Hf₂VCN₂ (space group Imm2, No. 44), (010)-oriented surface, slab thickness = 4.4 Å by r²SCAN+rVV10 (remark: not the ground state; doubtful: it includes the strain energy of another functional's geometry) → γ_surf 1.89 J/m^2
PtAgCu3 (space group R3m), (11-20) surface, 5.5 Å film by SevenNet-0 (machine-learned potential) → γ_surf 1.39 J/m^2
CdHgSSe (space group P3m1, No. 156), (11-20)-oriented surface, slab thickness = 6.5 Å by vdW-DF-cx (remark: doubtful: it includes the strain energy of another functional's geometry) → γ_surf 0.39 J/m^2
CaC2 (space group I4/mmm), (001) surface, 9.5 Å film by DFT (PBEsol) → γ_surf 0.72 J/m^2
Sc2InN3 (space group Immm), (001) surface, 14.4 Å film by DFT (PBEsol) → γ_surf 2.76 J/m^2
TaMoC₂ (space group Imm2, No. 44), (100)-oriented surface, slab thickness = 8.8 Å by DFT (PBEsol) → γ_surf 3.18 J/m^2
tetragonal CuZr₂, (001)-oriented surface, slab thickness = 16.6 Å by r2SCAN meta-GGA → γ_surf 2.30 J/m^2
ZrTi2N3 (space group P-3m1), (10-10) surface, 8.0 Å film by r²SCAN+rVV10 (remark: doubtful: it includes the strain energy of another functional's geometry) → γ_surf 2.99 J/m^2